We ran ωB97M-V//ωB97X-D3(BJ) on gas-phase negative ion formation via e⁻ + SiCl2(NCO) → SiCl(NCO)⁻ + Cl (remark: not checked against measurements) and found that its thermochemical threshold at 0 K is 1.65 eV. We ran r2SCAN-D4//ωB97X-D3(BJ) on the gas-phase ion-pair formation e⁻ + SiPhF2 → SiPhF⁺ + F⁻ + e⁻ (remark: not checked against measurements) and found that its thermochemical threshold at 0 K is 10.08 eV.